r2SCAN+rVV10 run on PtAl (100)/Cu (110) interface, coincidence cell 4 finished: separation work = 3.01 J m⁻², closest atomic contact across the interface = 2.32 Å, CPD = -0.00192 eV
r2SCAN+rVV10 with HSE06 band edges run on monolayer PdSe2 on Rh(100) (remark: the sheet didn't stay whole; this method failed a lab check: a barrier's change between two contacts, against spectra) finished: electron injection barrier = 0.937 eV, hole injection barrier = 1.31 eV
r2SCAN+rVV10 with HSE06 band edges run on Ga(010) on AlF3(01−12) (rhombohedral trifluoride structure) finished: electron injection barrier = 3.14 eV
r2SCAN+rVV10 with HSE06 band edges run on RuS2 (100)/Si (100) stack finished: valence-band offset (RuS2 minus Si) = -0.866 eV, conduction-band offset (RuS2 minus Si) = -0.233 eV